[rSCAN] PdPtFe2SiGe [#99], superlattice with 2/2 periodicity: magnetic moment per atom = 0.65 μB per atom
[DFT-LDA] rutile VO2 [P42/mnm]: magnetic moment per atom = 0.29 μB per atom
[mBEEF] Li2Eu2Te2HF [#11], superlattice with 2/2 periodicity: calculated energy band gap = 0.55 eV
[DFT (PBEsol)] Mg4La6GaSn [Cmmm], 1 + 1 superlattice: volume = 28.9 Å^3/atom